{"formula": "aqueous reaction H3PO4 + Si(OH)2(NHSiH3)(OP(O)(OH)2) → SiH3(NH2) + Si(OH)2(OP(O)(OH)2)2", "case": "1 M in pure H2O, no dissociation, no explicit solvent waters", "xc": "r²SCAN-D4/SMD//B3LYP-D4", "remark": "checked against only a few measurements", "ΔG_rxn at 25 °C [kJ mol⁻¹]": -48.9}
{"formula": "aqueous-phase reaction between CH3C(O)OOH and SiF3(GeH3) forming CH3COOH and SiF3(OGeH3)", "case": "1 M in pure H2O, no dissociation, no explicit solvent waters", "xc": "LC-ωPBE-D3(BJ)/SMD//B3LYP-D4", "remark": "checked against only a few measurements", "ΔG_rxn at 25 °C [kJ mol⁻¹]": -466.1}